When YW₂Si₂C (P4/mmm, tetragonal) is calculated with PBEsol+SOC, the E_form is -0.40 eV per atom.